* a-SiO2 with 4.1 OH/nm², reaction O-H* + O-V(NMe2)3* → (O)2V(NMe2)2* + HNMe2 (later ligand exchange; following O-H* + V(NMe2)4 → O-V(NMe2)3* + HNMe2; the grafted V is bonded to one O of the surface), surface supercell of 1.45 nm²: transition-state theory on RPBE//r2SCAN+rVV10 (remark: r2SCAN+rVV10 missed its lab check on barriers; a higher saddle may lie on the way; one patch of a glass that a learned potential made) lg(k/s⁻¹) at 100 °C 6.5, lg(k/s⁻¹) at 200 °C 7.7, lg(k/s⁻¹) at 300 °C 8.5, lg(k/s⁻¹) at 400 °C 9.1